We ran HSE on a Pb substitutional on Sr (Pb_{Sr}) in Sr2SnO4 (space group Cmce, no. 64) (sublattice concentration 1/8) and found that its ΔE_sub is 4.2 eV.
We ran PET-OMat-S (machine-learned potential) on Ge substituting for Si in Zn2SnSiP4 (space group I-4) (1 in 5) and found that its ΔE_sub is 0.4 eV.